compound & space group & case & method & remark & result \\
\hline
indium gallium zinc oxide (InGaZnO₄) & P2/m & Si–vacancy defect pair (Si_{Ga}–Va_{Zn}), Ga and Zn ordered in rows, charge -1, atom: Si with 4 O at 1.62 to 1.68 Å, part of the defect & r2SCAN ΔSCF & such values missed their lab check; the frozen core may make Si's shifts 10 to 20% too large & Si 2p core-level shift with respect to Si_Ga in the +1 charge state -0.80 eV; initial-state contribution to the Si 2p core-level shift relative to substitutional Si on the Ga site in charge state +1 -0.84 eV; final-state relaxation contribution to the Si 2p BE shift (reference: Si on the Ga sublattice at charge +1) 0.04 eV \\
hydroxylated α-cristobalite SiO₂(101) (single silanols, 4.9 OH/nm²) & - & band of the rock of CH3 bonded to N (the 3rd highest in wavenumber of 3 such; 2 modes per cell) at the reacting site after the step O-H* + Mo(NtBu)2(NMe2)2 → O-Mo(NtBu)2(NMe2)* + HNMe2, A_cell = 1.6 nm² & rev-vdW-DF2 & such values missed their lab check in r2SCAN+rVV10; the product may have lower forms & harmonic vibrational frequency (intensity-weighted average) 1035 1/cm \\